First-principles data

HSEsol run on AlHO₂, 2D slab, in-plane uniaxial ε = +2.4%, ⊥ shortest lattice translation (remark: doubtful: the run may have ended in a false, metastable or unconverged electronic or spin state) finished: conduction band minimum below the vacuum level = 1.17 eV
PW91 run on PTeAsSe2, sheet, +1.5% uniaxial strain in its plane, at right angles to a shortest lattice vector (remark: doubtful) finished: conduction band minimum below the vacuum level = 4.41 eV
DFT (PBEsol) run on GaTe, 2D slab finished: conduction band minimum below the vacuum level = 3.82 eV
DFT (PBE) run on GeSe, 2D slab, +1.5% in-plane biaxial strain finished: conduction band minimum below the vacuum level = 3.50 eV